α-AgF2 (Pbca) by DFT-r2SCAN → average phonon frequency of the Ag atoms 147 cm-1, average phonon frequency of the F atoms 252 cm-1
AgBiOTe (P4/nmm, #129) by DFT-r2SCAN → average phonon frequency of the Ag atoms 84 cm-1, average phonon frequency of the Bi atoms 74 cm-1, average phonon frequency of the O atoms 306 cm-1, average phonon frequency of the Te atoms 93 cm-1
Ba2Mn2Sb2O (P6_3/mmc, #194) by r2SCAN+rVV10 → average phonon frequency of the Ba atoms 90 cm-1, average phonon frequency of the Mn atoms 173 cm-1, average phonon frequency of the Sb atoms 105 cm-1, average phonon frequency of the O atoms 348 cm-1
MgZnTe2 (magnesium zinc telluride) (P3m1, #156) by r2SCAN+rVV10 → average phonon frequency of the Mg atoms 240 cm-1, average phonon frequency of the Zn atoms 129 cm-1, average phonon frequency of the Te atoms 103 cm-1
BaZnOSe (P3m1, #156) by DFT-r2SCAN → average phonon frequency of the Ba atoms 95 cm-1, average phonon frequency of the Zn atoms 145 cm-1, average phonon frequency of the O atoms 358 cm-1, average phonon frequency of the Se atoms 130 cm-1
calcium phosphide (C2/m, #12) by r2SCAN+rVV10 → average phonon frequency of the Ca atoms 175 cm-1, average phonon frequency of the P atoms 219 cm-1
CsAgO (cesium silver oxide) (I4/mmm, #139) by r2SCAN+rVV10 → average phonon frequency of the Cs atoms 66 cm-1, average phonon frequency of the Ag atoms 116 cm-1, average phonon frequency of the O atoms 359 cm-1
NaGaBr4 (Pnma) by r2SCAN+rVV10 → average phonon frequency of the Na atoms 123 cm-1, average phonon frequency of the Ga atoms 193 cm-1, average phonon frequency of the Br atoms 100 cm-1